First-principles data

We ran DFT (PBEsol) on a two-dimensional (2D) nanosheet of InS (-1.5% biaxial strain in its plane) and found that its computed VBM–CBM gap is 2.17 eV.
When TaW2Mo3C6 (P3m1) (-0.75% biaxial strain in the (0001) plane) is calculated with DFT (r2SCAN), the computed VBM–CBM gap is 0.00 eV.
When SrTiO3 (R3m) is calculated with DFT (PBEsol), the computed VBM–CBM gap is 1.90 eV. In the lab, SrTiO3 (perovskite, Pm-3m) shows a band gap of 3.25 eV (indirect).
We ran DFT (PBE) on MnP-type PdGe (Pnma) (+1% uniaxial strain along [100], other dimensions held) and found that its computed VBM–CBM gap is 0.00 eV.
We ran DFT (r2SCAN) on CsO (Immm) (on the lattice of RbO) and found that its computed VBM–CBM gap is 2.26 eV.
We ran hybrid DFT (HSE06) on CuIn2SnO6 (P-6m2) (on the lattice of CdIn2SnO6) and found that its computed VBM–CBM gap is 0.00 eV.
When In3P2As (C222) (+1.5% uniaxial strain along [010]) is calculated with DFT (PBE) (remark: doubtful: the gap is so narrow that the bands may be crossed or inverted), the computed VBM–CBM gap is 0.03 eV.
We ran HSE06@PBE on wurtzite MgTe (+2.4% biaxial strain in the (11-20) plane) and found that its computed VBM–CBM gap is 2.85 eV. In the lab, unstrained MgTe (β, wurtzite, P63mc) shows a band gap of 3.49 eV (direct).